First-principles data

| Formula | Space group | Functional | Result |
|---|---|---|---|
| monoclinic Na2BaNpBr8 (sodium barium neptunium bromide) | No. 10 | r²SCAN+rVV10 | theoretical least direct gap 1.09 eV; theoretical band gap with spin-orbit coupling 1.06 eV |
| monoclinic TiCu6Zn intermetallic | No. 12 | DFT-r2SCAN | shear modulus 55.5 GPa; Young's modulus 149 GPa; Poisson ratio 0.34; density 8.37 g/cm³; hydrostatic bulk modulus 153 GPa; universal anisotropy index 2.2 |